Calculated properties

formula & space group & system & method & remark & result \\
\hline
ZrO2 & P42/nmc & Na on Zr's site & DD-RSH-CAM & - & highest stable charge 3 e; lowest stable charge -3 e \\
sinoite (Si$_2$ON$_2$) & - & substitutional B on the O site (BO) & r2SCAN with HSE06 band edges & a further charge may be stable & highest stable charge 3 e; lowest stable charge -2 e \\
HfO$_2$ & #29 & Ru interstitial (Ru$_{\mathrm{i}}$) & r2SCAN with HSE06 band edges & a lower state may be missing; the carriers may be the host's own; a charge may not be stable; a further charge may be stable & highest stable charge 5 e \\
3C-SiC & F-43m & Pd on C's site & DD-RSH-CAM & - & highest stable charge 2 e; lowest stable charge 0.00 e \\
free-standing 2H-MoTe$_2$ monolayer with Y at the Mo site & - & - & HSE06 & - & highest stable charge 0.00 e; lowest stable charge -2 e \\
α-Sb$_2$Te$_3$ & - & substitutional Zr on the Sb site (ZrSb) & HSE06 & a further charge may be stable; this method missed its lab check & highest stable charge 1 e; lowest stable charge 0.00 e \\
YAl$_3$N$_4$ & #8 & substitutional Zn on the Y site (ZnY), ordered phase of the alloy & DD-RSH-CAM & a further charge may be stable; this method missed its lab check & highest stable charge 1 e; lowest stable charge -1 e \\
AlSb & #216 & Ru interstitial (Ru$_{\mathrm{i}}$) & r2SCAN+rVV10 with HSE06 band edges & a lower state may be missing; a charge may not be stable; a further charge may be stable & highest stable charge 2 e; lowest stable charge -2 e \\
rhombohedral BaTiO$_3$ & - & substitutional Sr on the Ti site (SrTi) & r2SCAN with HSE06 band edges & a further charge may be stable & highest stable charge 0.00 e; lowest stable charge -2 e \\
hawleyite (CdS) & - & substitutional Sn on the S site (SnS) & r2SCAN with HSE06 band edges & a further charge may be stable & highest stable charge 4 e; lowest stable charge -1 e \\
free-standing 2H-WSe$_2$ monolayer with Mg at the W site & - & - & dielectric-dependent range-separated hybrid r2SCAN & - & highest stable charge 1 e; lowest stable charge -2 e \\
FeSi-type RuSi & - & Ti interstitial (Ti$_{\mathrm{i}}$) & HSE06 & a lower state may be missing; the guest may have taken a host atom's site; a further charge may be stable; a charge may not be stable; this method missed its lab check & highest stable charge 2 e \\
C & #227 & Gd substitutional (GdC) & HSE06 & not checked against measurements & highest stable charge 2 e; lowest stable charge -1 e \\
ordered Hf$_{0.5}$Zr$_{0.5}$O$_2$ & #2 & substitutional W on the Hf site (WHf), ordered phase of the alloy & r2SCAN with HSE06 band edges & - & highest stable charge 2 e \\
Si2CN4 & Aea2 & S on N's site, on the 8b site with 1 C neighbours at a mean 1.21 Å & DD-RSH-CAM & this method missed its lab check & highest stable charge 1 e; lowest stable charge -1 e \\
wurtzite CdSe & P63mc & Si on Se's site & r2SCAN+rVV10 with HSE06 band edges & a further charge may be stable; a charge may not be stable & highest stable charge 4 e \\
ordered Ge$_{0.25}$Si$_{0.75}$ & #115 & substitutional As on the Si site (AsSi), ordered alloy, 2g site coordinated by 2 Si and 2 Ge, mean distance 2.38 Å & HSE06 & a further charge may be stable; this method missed its lab check & highest stable charge 1 e; lowest stable charge 0.00 e \\
α-SnO & - & substitutional Li on the Sn site (LiSn) & HSE06 & this method missed its lab check & highest stable charge 0.00 e; lowest stable charge -1 e \\
rutile MgF$_2$ & #136 & Zn interstitial (Zn$_{\mathrm{i}}$) & HSE06 & a further charge may be stable; a lower state may be missing; the guest may have taken a host atom's site; this method missed its lab check & highest stable charge 2 e \\
α-AlF3 & R-3c & Mo on Al's site & HSE06 & the carriers may be the host's own; a charge may not be stable & highest stable charge 3 e \\
beta-Ga$_2$O$_3$ & #12 & substitutional Zr on the Ga site (ZrGa), at the 4i position with 6 O nearest neighbours at 2.00 Å on average & HSE06 & this method missed its lab check & highest stable charge 1 e; lowest stable charge 0.00 e \\
alpha-TeO$_2$ & - & substitutional Cl on the O site (ClO) & HSE06 & this method missed its lab check & highest stable charge 1 e; lowest stable charge -1 e \\
tetragonal PbTiO$_3$ & #99 & substitutional Y on the Pb site (YPb) & HSE06 & a further charge may be stable; this method missed its lab check & highest stable charge 1 e; lowest stable charge 0.00 e \\
fluorite CaF$_2$ & - & Ru interstitial (Ru$_{\mathrm{i}}$) & DD-RSH-CAM & a lower state may be missing; a further charge may be stable; the carriers may be the host's own; a charge may not be stable; this method missed its lab check & highest stable charge 4 e \\
trigonal Te & #152 & I substitutional (ITe) & HSE06 & this method missed its lab check & highest stable charge 1 e; lowest stable charge 0.00 e \\
ZnInGaO$_4$ & #160 & substitutional K on the Ga site (KGa) & DD-RSH-CAM & a further charge may be stable & highest stable charge 0.00 e; lowest stable charge -2 e \\
zinc-blende InP & F-43m & Ti on In's site & DD-RSH-CAM & this method missed its lab check & highest stable charge 1 e; lowest stable charge 0.00 e \\
diamond-cubic Ge & Fd-3m & Y on Ge's site & HSE06 & this method missed its lab check & highest stable charge 0.00 e; lowest stable charge -1 e \\
MgO & #225 & substitutional H on the O site (HO) & DD-RSH-CAM & this method missed its lab check & highest stable charge 1 e; lowest stable charge -1 e \\
free-standing 1T-HfS$_2$ monolayer with Sb at the S site & - & - & dielectric-dependent range-separated hybrid r2SCAN & a further charge may be stable & highest stable charge 2 e; lowest stable charge -1 e \\
zinc-blende ZnSe & - & substitutional Br on the Se site (BrSe) & DD-RSH-CAM & this method missed its lab check & highest stable charge 1 e; lowest stable charge 0.00 e \\
zinc-blende GaP & #216 & Mg interstitial (Mg$_{\mathrm{i}}$) & r2SCAN with HSE06 band edges & a lower state may be missing & highest stable charge 2 e; lowest stable charge 0.00 e \\